Computed values

NbTi5C6 (space group P-3m1, no. 164), O_i^{0} defect, 48-site supercell by DFT (r2SCAN) -> density of states within about 0.4 eV of the Fermi energy 0.199 states/eV per atom
Ti4MoCo3(110) surface (space group P4/mmm, no. 123), thickness t = 10.7 Å by hybrid DFT (HSE06) (remark: doubtful: it includes the strain energy of another functional's geometry) -> surface energy γ 2.04 J/m²